DFT results

With PBE, we obtain for KTl2O2F3 (space group Cmcm) a net moment of 0.00 μB per atom.

With r2SCAN, we obtain for Sr3Pd2As2 (space group Imm2) a volume of 26.2 Å³ per atom.

Calculations on LiTlO2 (space group R-3m) with r²SCAN+rVV10 yield a net moment of 0.00 μB per atom.

With r²SCAN+rVV10, we obtain for ZnNiF6 (space group R-3) a volume of 10.7 Å³ per atom.

Calculations on the (111) surface of SrIr2 (space group Fd-3m) (another cut) with r2SCAN yield a surface energy of 1.35 J/m².

With r2SCAN, we obtain for Sr2MgBr6 (space group P2_1/c) an energy of formation of -2.18 eV per atom.

Calculations on indium-doped Si–5% Ge alloy grown at 700 °C with a dopant concentration of 10^15.4 cm⁻³ with VASP (PBEsol) yield a log10 of the holes per cm³ of 16.31, an acceptor level of 0.0710 eV and a supersaturation of -0.0124 eV.

With PET-MAD corrected by r²SCAN, by classical dynamics, we obtain for KNa2AlH6 (space group R3) (element: Na, temperature: 600, vacancies: 2) an activation energy of Na's diffusion with 2% of its sites empty, in dynamics under a potential corrected by DFT of 0.40 eV.

Calculations on LaAg2Si2 (space group I4/mmm) with PBE yield a net moment of 0.00 μB per atom.

Calculations on rock-salt SnAs with r2SCAN yield a volume of 23.8 Å³ per atom.

Calculations on TlSn2Cl5 (space group I4/mcm) with r²SCAN+rVV10 yield a theoretical band gap of 3.17 eV.

Calculations on Ti3CuAl8 (space group P4/mmm) with r2SCAN yield an energy of formation of -0.43 eV per atom.

With our DFT code (PBEsol), we obtain for Si: silicon with 1 As and 1 B added, and 3 Si removed, structure b7c446 an energy from the start of -0.29 eV.

With r2SCAN, we obtain for BaSc2Ti3Ru4 (space group P4/nmm) a net moment of 0.06 μB per atom.

Calculations on DyNiB4 (space group I4/mmm) with r2SCAN (remark: 4f levels left out) yield a theoretical band gap of 0.00 eV.

With r2SCAN, we obtain for RaBaPt2Si2 (space group P2_1) a volume of 25.3 Å³ per atom.